DFT results

## LiSrBS3 (100) in Pnma, terminated by a half layer of Li over S, from the bulk band edges
DFT (r2SCAN) results
E_vac − E_VBM: 5.44 eV

## CaRh2Si2 (001) in I4/mmm, terminated by Ca over Si and, on the other side, terminated by Si over 2 Rh
DFT (r2SCAN) results
average surface energy: 1.30 J/m²
directionally averaged mean tensile surface stress f: 0.3 N/m

## AuPO4 in C2/c, (11-1) surface, ending in O (out of PO2) over PO (out of PO2) and O, from the bulk band edges
hybrid DFT (HSE06) results
E_vac − E_VBM: 9.03 eV

## RuPdAl2 (100) in P4/mmm, terminated by RuPd over 2 Al
DFT (r2SCAN) results
work function Φ: 4.29 eV

## Ca2Nb2O7 in Fd-3m, O vacancy, site 8a at 0.12 0.12 0.12
hybrid DFT (HSE06) results
remark: further charges may be stable; The perfect crystal gains by a distortion that a defect or a carrier set off in another calculation, so it is probably unstable at 0 K, and these numbers are for the undistorted form
(0/2+) CTL above the VBM: 2.38 eV
(0/2+) CTL below the CBM: 0.55 eV

## BaGdO2 (01-12) in R-3m, terminated by a half layer of BaGd over O
DFT (r2SCAN) results
site-projected magnetic moment of the outermost Gd atoms: 6.84 μ_B

## Ca3MgIn (110) in Cmcm, terminated by Ca over In, Ca and Mg
DFT (r2SCAN) results
Ca surface-atom displacement along the outward normal, referenced to the slab center: 0.07 Å

## h-BN in P63/mmc, B on N's site next to Mg on B's site
hybrid DFT (HSE06) results
net magnetic moment of the defect with charge +2: 1 μ_B
net magnetic moment of the defect with charge +1: 0 μ_B
net magnetic moment of the defect with charge 0: 1 μ_B
net magnetic moment of the defect with charge -1: 0 μ_B

## Cu2MgSiSe3S in Cm, missing Mg atom, in the growth regime where the defect forms most readily
r2SCAN with HSE06 band edges results
formation energy (charge 0, Fermi level at VBM): 2.31 eV
formation energy (charge -1, Fermi level at VBM): 2.31 eV
formation energy (charge -2, Fermi level at VBM): 2.73 eV

## MgSiAsP in I212121, As vacancy
hybrid DFT (HSE06) results
(1-/0) CTL above the VBM: 1.17 eV
(1-/0) CTL below the CBM: 0.72 eV

## Ga4TiO8 in C2/m
r2SCAN with HSE06 band edges results
remark: only lower bounds
p-type doping limit above the VBM: 2.19 eV
n-type pinning energy below the conduction band minimum: 0.28 eV

## Sr5In2Bi6 (010) in Pbam, terminated by Sr over Bi
r2SCAN+rVV10 results
azimuthally averaged tensile surface stress: -0.1 N/m

## BiMnVO5 in P-1, neutral Bi vacancy, Bi-rich
r2SCAN+U results
total magnetic moment change ΔM: 1 μ_B

## Co(VO)2(PO4)2 (10-1) in P2_1/c, terminated by V over 2 O
r2SCAN+U results
surface formation energy: 1.18 J/m²

## Ag2MgSiTe4 in I-42m, missing Te atom, in the growth regime where the defect forms most readily
r2SCAN+rVV10 with HSE06 band edges results
remark: further charges may be stable
formation energy (charge +2, Fermi level at VBM): 1.79 eV
formation energy (charge +1, Fermi level at VBM): 1.97 eV
formation energy (charge 0, Fermi level at VBM): 2.40 eV

## Ti2Cu3 in I4/mmm, (101) surface, ending in Cu over Cu and Cu and, on the other side, ending in Ti over Ti
DFT (r2SCAN) results
average surface energy: 2.19 J/m²
directionally averaged mean tensile surface stress f: 2.5 N/m

## yttrium orthovanadate in I4_1/amd, Zr-for-Y substitution
r2SCAN with HSE06 band edges results
remark: further charges may be stable
PL FWHM (300 K, hole capture, initial charge 0): 0.69 eV

## NH4CsF2 in Pnma, Ho on Cs's site, in equilibrium with the phases into which the crystal would decompose
r2SCAN with HSE06 band edges results
remark: further charges may be stable
defect formation energy with EF halfway between the VBM and CBM: -0.13 eV

## kagome Fe3Sn2 (01-12), terminated by Sn over 2 Fe
DFT (r2SCAN) results
azimuthally averaged tensile surface stress: 1.3 N/m

## Y5Al2Sb (101) in I4/mcm, terminated by Y over Al
DFT (r2SCAN) results
work function Φ: 2.98 eV

## NbS4 in C2/c, F on S's site, site 8f at 0.23 0.31 0.76
DD-RSH-CAM results
remark: further charges may be stable
(1-/0) CTL above the VBM: 0.61 eV
(1-/0) CTL below the CBM: 1.25 eV

## A15 Zr3Sn (110) in Pm-3n, terminated by a half layer of Sn over Zr
DFT (r2SCAN) results
azimuthally averaged tensile surface stress: 1.8 N/m

## copper tetracyanonickelate in Cmcm
hybrid DFT (HSE06) results
calculated Eg (1L): 4.37 eV

## C24H24Cl6Cu2N4O8 (010) in P-1, terminated by 2 N (out of N2Cl) over a half layer of H, C2H (out of C3OH), H, C, C, H (out of HCl), C, C (out of CH), 2 H (out of CH2), CH, C (out of CH), CH (out of CH2) and CH, from the bulk band edges
r2SCAN+rVV10 results
E_vac − E_VBM: 5.49 eV